Computed values

crystal & space group & system & functional & result \\
\hline
tetragonal Cu$_2$NiRh & I$\bar{4}$m2, tetragonal & substitutional iridium on the rhodium site, site fraction 1/8 & PBEsol & density of states within about 0.4 eV of the Fermi level 1.152 states/eV per atom; spin polarisation near the Fermi level -25.25 %; net spin moment of the cell 8.666 μB; largest spin moment on one atom 0.561 μB \\
orthorhombic ZnPt$_5$Sc$_2$(100) surface & Pbam, orthorhombic & t$_{film}$ = 11.1 Å & HSE06 & work function 3.98 eV \\
Mg3HfNi8 & Cm & neutral Ni-on-Mg antisite (next to 3 Hf, 1 Mg and 12 Ni), 36-atom cell, from the pure elements & PBEsol & defect formation energy 0.60 eV \\
hexagonal AlTaTi(10$\bar{1}$0) surface & P6$_3$/mmc, hexagonal & t$_{film}$ = 11.8 Å & r2SCAN+rVV10 & surface energy 2.77 J/m2 \\